DFT results

As2P5Br3 (Cm)
functional: PBE+D3(BJ)
average Br-site bond length (2 nearest neighbors): 2.682 Å